Crystal, Space group, Case, Method, Remark, Result
Ag0.5Cu1.5ZnSiS4, "Pc, no. 7", statistically disordered mixed crystal, DFT-r2SCAN, -, volume 18.6 Å³/atom
BiCuS2, "Pnma, no. 62", "N-for-S substitution (N_{S}), 4c lattice site at (0.38, 0.25, 0.68) in reduced coordinates", r²SCAN+rVV10 with HSE06 band edges, further charges may be stable, number of unpaired spins in charge state 0 1; number of unpaired spins in charge state -1 0.00
Ba2BiTaO6, C2/m, "F on O's site, site 8j at 0.03 0.27 0.31", DFT-HSE06, "The perfect crystal gains by a distortion that a defect or a carrier set off in another calculation, so it is probably unstable at 0 K, and these numbers are for the undistorted form", (+/-) thermodynamic transition level above the valence band edge 2.88 eV; (+/-) thermodynamic transition level below the conduction band edge 0.65 eV
Pt4B, "R-3m, no. 166", "neutral missing B atom (v_{B}), B-rich regime", DFT-r2SCAN, -, E_f 1.10 eV
HgCd2O3, "R-3m, no. 166", "missing Hg atom (v_{Hg}), at the chemical potentials of the host's decomposition phases", r²SCAN with HSE06 band edges, further charges may be stable, midgap formation energy 1.64 eV
Cd2GeP4, "Pnma, no. 62", "Si-for-P substitution (Si_{P}), Wyckoff 4c, x = 0.1, y = 0.25, z = 0.42, in the chemical potential limit that most favors the defect", r²SCAN with HSE06 band edges, -, defect formation energy at the valence band maximum (q = 0) 1.55 eV; defect formation energy at the valence band maximum (q = -1) 1.59 eV
Ba7Al4Sb9 (110) surface, "Pmmn, no. 59", a half layer of Sb termination above Ba, r²SCAN+rVV10, -, WF 3.59 eV
cubic Y2O3, -, Si-for-Y substitution adjacent to a Si-for-Y substitution (Si_{Y}–Si_{Y}), DFT-r2SCAN, the host may rearrange around Si_Y–Si_Y(0), association energy for (Si_{Y}–Si_{Y}) (q = 0) from Si_{Y} (q = -1) + Si_{Y} (q = +1) (positive if bound) 1.03 eV